Simulation summary

scandium tantalum oxide (ScTa3O6) (R-3, rhombohedral), (21-31)-oriented surface by r²SCAN -> surface energy γ 1.1 J/m2
Be2GaGeON3 (Pmn21, orthorhombic), temperature: 300, grain: 20 by Boltzmann equation in PET-OMAD, on a structure that the potential relaxed and DFT didn't -> orientationally averaged lattice thermal conductivity κ_lat with grain-boundary scattering (d = 20 nm, T = 300 K, ML potential, BTE) 4.13 W/(m K)
nickel copper arsenide (Ni2CuAs3) (P63/mcm, hexagonal) by GGA-PBEsol -> theoretical band-gap energy 0.0 eV
In2SbTe (R-3m, rhombohedral), spin-orbit: if heavy by the Boltzmann equation for a metal (on r2SCAN's electron-phonon coupling, with PBEsol's spin-orbit correction) -> ρph(300 K) from r2SCAN with any SOC correction 14.10 uOhm cm, ρph(300 K) along the best-conducting direction (r2SCAN, SOC-corrected where applicable) 13.61 uOhm cm, resistivity anisotropy ρ_max/ρ_min (r2SCAN, with any spin-orbit correction) 1.12, electron λ_mfp (300 K, r2SCAN, any SOC correction applied) 15.2 nm, Drude relaxation time at room temperature (r2SCAN, with any spin-orbit correction) 11.6 fs, r2SCAN resistivity of a square wire of width 8 nm at room temperature, including any spin-orbit correction 40.5 uOhm cm
rubidium zirconium arsenide (Rb2ZrAs2) (Ibam, orthorhombic) by r2SCAN+rVV10 -> magnetization M 0.0 Bohr magnetons per atom
ScHf7Os8 (I4/mmm) by r²SCAN -> D_calc 17.20 g/cc, ΔE vs. competing phases -4 meV atom⁻¹, cohesive energy 7.85 eV/atom, electronic DOS g(EF) 0.15 per eV per atom
(2 0 1)-oriented RuN3F2 surface (C2/m, monoclinic) by r2SCAN+rVV10 -> surface energy γ 0.1 J/m2
calcium bismuth oxide (CaBi3O6) (R-3, rhombohedral) by r²SCAN -> ΔR between polarizations at 633 nm 6 points, imaginary part of the interband dielectric function averaged over 800–2500 nm 1.1, average C_abs/V of a small sphere in water (λ = 700–1350 nm) 12.7 μm² per μm³, average C_abs/V of a small sphere in water (λ = 400–700 nm) 5.5 μm² per μm³
Nb5C4N (R3m, rhombohedral) by linear response in r2SCAN -> electron-phonon interaction constant λ 1.13
InAl4BiSb4 (P3m1) by r2SCANh -> theoretical band-gap energy 0.6 eV
nickel manganese fluoride (NiMnF6) (R-3, rhombohedral) by r2SCAN+U -> largest atomic magnetic moment 2.56 μ_B, saturation magnetic polarisation Js 0.64 T, energy of the lowest non-ferromagnetic order relative to the ferromagnetic state 5 meV per magnetic atom; vs measured: saturation moment per atom = 0.569 μB (LiSbF6 type, 4.2 K, magnetization vs 1/H)
NiMnCr2O6 (R3), temperature: 300, mass of: Mn, mass: 72.6 by Boltzmann equation in r2SCAN+U, with Mn's mass set to 72.6 (remark: without scattering by spins) -> r2SCAN+U Boltzmann-transport lattice thermal conductivity κ_lat at room temperature, averaged over x, y and z, with the mass of one element artificially changed 26.68 W/(m K), lattice thermal conductivity along the most conductive direction at room temperature from the Boltzmann transport equation (r2SCAN+U, atomic mass of one element changed) 28.21 W/(m K), smallest principal value of the lattice thermal conductivity tensor at room temperature from the Boltzmann transport equation with r²SCAN+U and a modified mass for one element 25.92 W/(m K), κL,max/κL,min at room temperature with the mass of one element modified (r²SCAN+U, BTE) 1.09, mean lattice thermal conductivity κl at room temperature with all elements monoisotopic and one assigned a different mass (Boltzmann transport, r2SCAN with a Hubbard U) 27.09 W/(m K), κ_lat(300 K) along the a axis from the BTE with r2SCAN+U force constants and mass substitution on one element 25.92 W/(m K)